Simulation summary

Compound & Space group & System & Method & Remark & Result \\
\hline
YAl$_{6}$ & P4/nbm & strontium substituting for yttrium (Sr$_\text{Y}$), 1 out of 4 & MACE-MPA-0 (machine-learned potential) & - & substitutional energy 0.92 eV \\
Ni$_{8}$Zn$_{3}$Hg$_{3}$Ge$_{2}$ & Amm2 & - & r2SCAN & - & reflectivity at 589 nm 51.28 %; real refractive index (589 nm) 2.138; extinction coefficient κ (λ = 589 nm) 2.776; real refractive index (193 nm) 1.305; extinction coefficient κ (λ = 193 nm) 2.205 \\
ZrTiNi$_{2}$Ge$_{2}$ (11$\bar{2}$0) surface & R3m & 4.0 Å thin film & r2SCAN+rVV10 & - & surface formation energy 2.33 J m⁻² \\
BiAlO$_{3}$ (001) surface & Pcca & 19.6 Å thin film & LDA & - & ionization potential (IP) 5.82 eV \\
gamma-GaSe & R3m & Mo substituting for Ga (site 2 of 2), 1 in 14 & r2SCAN+D3(BJ) & - & lattice parameter along the a axis 3.780 Å; lattice parameter c 23.92 Å; doped-site bond distance d$_{avg}$, averaged over the 4 nearest neighbours 2.506 Å; change in cell volume per atom 0.524 % \\
Ca2CdSb2 & Pnma & (010) surface, 9.2 Å film & SG4 & - & computed minimum direct band gap 0.669 eV \\
NbCr$_{6}$Sn$_{3}$Ge$_{3}$ & P3m1 & - & r2SCAN & - & heat of formation 0.26 eV atom⁻¹ \\
LiBaBi & P4/nmm & neutral bismuth vacancy (V$_\text{Bi}$), 24 atoms per supercell, pure elements as reference & r2SCAN & - & E$_{form}$ 3.81 eV \\
LaFeCN & P4/nmm & cobalt substituting for iron (Co$_\text{Fe}$), 1 out of 8 & r2SCAN+rVV10 & doubtful: the cells may be in different spin or electronic states, so their differences needn't come from the stated change & substitutional energy -0.58 eV \\
SrNi2Si2N & I4/mmm & neutral Si-on-Ni antisite, 30-atom cell, from the pure elements & OFR2 & doubtful: it includes the strain energy of another functional's geometry & E$_{form}$ 1.25 eV \\
PdNiGe & P4/nmm & platinum substituting for nickel (Pt$_\text{Ni}$), 1 out of 8 & HSE06 & - & substitutional energy -0.13 eV \\
Co$_{2}$In$_{3}$AgCu$_{4}$ & Amm2 & - & MACE-MPA-0 (machine-learned potential) & - & V/N 15.7 Å³ per atom \\
YLuF$_{6}$ & Fm$\bar{3}$m & - & PET-MAD-S 1.6 (machine-learned potential) & - & heat of formation -4.38 eV atom⁻¹ \\
B2 PdAl & Pm-3m & Co substituting for Al, 1 in 16 & r2SCAN+rVV10 & - & D(E) averaged from about 0.4 eV below to about 0.4 eV above E$_{F}$ 0.320 states/eV per atom; spin polarisation near the Fermi level -3.22 %; largest local spin magnetic moment μ$_{spin}$ 2.091 Bohr magnetons \\
In$_{4}$AlN$_{3}$P$_{2}$ & R3m & carbon substituting for nitrogen (C$_\text{N}$) (next to 4 In), 16.7% C substitution & r2SCAN & - & lattice parameter along the a axis 3.663 Å; lattice parameter c 47.00 Å; doped-site bond distance d$_{avg}$, averaged over the 4 nearest neighbours 2.205 Å; change in cell volume per atom 0.658 % \\
YRhPdIn (110) surface & F$\bar{4}$3m & 9.4 Å thin film & r2SCAN+D3(BJ)-ATM+SOC & - & surface formation energy 1.27 J m⁻² \\